Simulation summary

MACE-MPA-0 (machine-learned potential) run on GeSi2 (P3m1), neutral Ge vacancy (next to 4 Ge), 36-atom cell, Ge-rich finished: defect formation enthalpy ΔHf = 1.78 eV
SevenNet-l3i5 (machine-learned potential) run on CdI2-type Cl2Mg, Cu(i)^0, supercell size: 27 atoms, chemical potential limit: Cl-rich (remark: doubtful: it includes the strain energy of another functional's geometry) finished: defect formation enthalpy ΔHf = 2.35 eV
SevenNet-0 (machine-learned potential) run on rutile O2Sn, Li(i)^0, supercell size: 24 atoms, chemical potential limit: O-rich finished: defect formation enthalpy ΔHf = -1.05 eV
AM05 run on Si5C4Ge (Cm), neutral Si vacancy (next to 3 C), 30-atom cell, from the pure elements (remark: doubtful: it includes the strain energy of another functional's geometry) finished: defect formation enthalpy ΔHf = 1.19 eV